DFT-PBEsol gives the Sc<sub>3</sub>Si<sub>5</sub>/Si junction with Ca-first stacking and 2/3 of plane 2 occupied by Ga at a doping level of 3 × 10²⁰/cm³ a separation work of 2.26 J m⁻² and a depth of the Fermi level in the slab's own bands of 0.00 eV.
Our DFT code (PBE) predicts that NiSi2 on Si, type A, Ir first, doped to 3 × 10²⁰ cm⁻³ has a separation work of 2.40 J m⁻², a depth of the Fermi level in the slab's own bands of 0.00 eV and a log₁₀ of the contact resistivity for p-type doping of -9.08 Ω cm².
DFT-PBE predicts that the Σ5(310) grain boundary in molybdenum with segregated boron has a separation work of 4.98 J m⁻², a segregation energy E<sub>seg</sub> of -3.55 eV per solute, a strengthening/embrittling energy (positive if embrittling) of -0.775 eV per solute and an E<sub>seg</sub> of the least bound solute of -3.55 eV.
DFT-PBEsol predicts that HfN/HfO<sub>2</sub>/SiO<sub>2</sub> (t_HfO<sub>2</sub> = 2.2 nm, t_SiO<sub>2</sub> = 0.7 nm, O plane with 3 N) has a separation work of 8.56 J m⁻².
DFT-PBEsol predicts that TiN/HfO<sub>2</sub>/SiO<sub>2</sub> (t_HfO<sub>2</sub> = 1.8 nm, t_SiO<sub>2</sub> = 0.78 nm, cap plane: 1 Y) has a separation work of 4.74 J m⁻².
DFT-PBEsol predicts that the Zr<sub>3</sub>Si<sub>5</sub>/Si interface with 2/3 ML Ga in plane 2 and a doping concentration of 3 × 10²⁰ cm⁻³ has a separation work of 2.81 J m⁻².
PBEsol rigid separation predicts that WC/HfO<sub>2</sub> (2 nm)/SiO<sub>2</sub> (0.4 nm) with 1 Sc in the cap plane and 3 N in the oxygen plane has a separation work of 7.66 J m⁻².
Our DFT code (PBE) predicts that Ti Σ7(21-30) GB + Ni has a separation work of 3.34 J m⁻², a segregation energy E<sub>seg</sub> of -0.911 eV per solute and an E<sub>seg</sub> of the least bound solute of -0.911 eV.
DFT-PBE predicts that MoC on 2.8 nm HfO2 and 0.7 nm SiO2, cap plane with 1 Al, oxygen plane with 3 vacant, contact plane with 4 vacant has a separation work of 7.35 J m⁻².
DFT-PBE predicts that the ZrN/HfO<sub>2</sub> (2.3 nm)/SiO<sub>2</sub> (0.7 nm) stack with 2 Al in the cap plane, 3 vacancies in the oxygen plane and 4 vacancies in the contact plane has a separation work of 6.80 J m⁻².
Our DFT code (PBE) gives the Σ5(210) grain boundary in silver with segregated scandium a separation work of 1.42 J m⁻², an E<sub>seg</sub> of the least bound solute of -0.154 eV and a grain boundary excess length of 0.831 Å.
VASP (PBEsol) gives Ru Σ7(21-30) GB + B a separation work of 5.92 J m⁻², a strengthening/embrittling energy (positive if embrittling) of -0.347 eV per solute, an E<sub>seg</sub> of the least bound solute of -2.52 eV and a grain boundary excess length of 0.358 Å.